ZrTiZnAl (space group P4mm)
functional: DFT-r2SCAN
shear modulus: 57.8 GPa
Young's modulus: 148 GPa
Poisson ratio: 0.28
density: 5.55 g/cm³
hydrostatic bulk modulus: 110 GPa
universal anisotropy index: 1.3

Al5 Fe6 W1 (space group Cmmm)
functional: DFT-r2SCAN
net moment: 0.00 μB/atom